Computed values

crystal & case & method & remark & result \\
\hline
initially bare MgO(100), after adsorbing 8.5 HBr per nm² & 1.41 nm² cell & RPBE//r2SCAN+rVV10 & a rebuilt layer, which a real surface needn't reach & change in vacuum level on surface modification, aligned to the potential in the slab interior 2.38 eV \\
CH3NCHC(CH2)OH/δ-Ni2Si(100) (Ni-terminated, axes b < a < c) & - & rev-vdW-DF2 & - & ΔZPVE on adsorption 0.02 eV; net Bader charge of the adsorbate -0.25 e; ΔWF on adsorption, 1.05 nm² per adsorbate -0.55 eV; wavenumber of the stiffest harmonic adsorbate mode 3298 cm^-1 \\
CH4/NiSi(010) (Ni/Si-terminated, axis convention b < a < c) & - & detailed balance with unit sticking on r2SCAN+rVV10//rev-vdW-DF2 & the same calculation in rev-vdW-DF2 missed its lab check on binding energies & base-10 logarithm of the desorption rate constant in s⁻¹ at 200 °C 11.2; base-10 logarithm of the desorption rate constant in s⁻¹ at 300 °C 11.3; base-10 logarithm of the desorption rate constant in s⁻¹ at 400 °C 11.3 \\
gaseous S2F10 & name: disulfur decafluoride & ωB97X-D3(BJ) & - & zero-point energy E_ZP 1.005 eV \\
gaseous PO2 & name: phosphorus dioxide & B2GP-PLYP-D3(BJ)//ωB97X-D3(BJ) & not checked against measurements & IP_vert 11.49 eV; adiabatic ionization potential 10.73 eV; vertical first electron affinity 2.95 eV; electron affinity (adiabatic) 3.31 eV; VDE (anion) 3.57 eV \\
extra gallium atom in amorphous SiOₓ where x = 1.5 & charge +1, mean over cells & r2SCAN+rVV10 on r2SCAN geometries & not checked against measurements; the glass is a bond-switching model & barrier for 10 Å migration out of its deepest site 0.88 eV \\
an isolated pair of neutral Na and V atoms & lowest electronic state found & scalar-relativistic r2SCAN & - & ΔE from the lowest to the next-lowest electronic configuration found at R = 1.6 Å 0.61 eV; ΔE from the lowest to the next-lowest electronic configuration found at R = 1.8 Å 0.10 eV; ΔE from the lowest to the next-lowest electronic configuration found at R = 2 Å 0.14 eV; ΔE from the lowest to the next-lowest electronic configuration found at R = 2.2 Å 0.21 eV; ΔE from the lowest to the next-lowest electronic configuration found at R = 2.4 Å 0.21 eV; ΔE from the lowest to the next-lowest electronic configuration found at R = 2.6 Å 0.18 eV \\
two-atom system of uncharged Ru and Ba in free space & lowest electronic state found, classical scattering by the repulsive part of the potential, Ru striking Ba at rest, by laboratory energy & scalar-relativistic r2SCAN & not checked against measurements & cross-section for nuclear stopping at an energy of 174 eV 435 eV Å²; cross-section for nuclear stopping at an energy of 521 eV 882 eV Å²; cross-section for nuclear stopping at an energy of 1736 eV 1680 eV Å²; cross-section for nuclear stopping at an energy of 5208 eV 2740 eV Å² \\